Calculated properties

Q: What does PET-OMat-S (machine-learned potential) give for BaSrSbVO6 (space group Pm) (remark: doubtful: it relaxed to a cell whose proportions differ from the given one's by over 8%)?
A: The bulk modulus is 62 GPa.

Task: estimate the PBE+D3(BJ) result for Sb₂SSeTe (space group R3m).
Answer: bulk modulus 39 GPa

Q: What does PET-OMAD-S (machine-learned potential) give for ordered Hg₀.₂Zn₀.₈Se₀.₆Te₀.₄ (space group R3m)?
A: The bulk modulus is 53 GPa.

Task: estimate the MACE-MPA-0 (machine-learned potential) result for HfSnSi₂O₈ (space group P1̄).
Answer: bulk modulus 220 GPa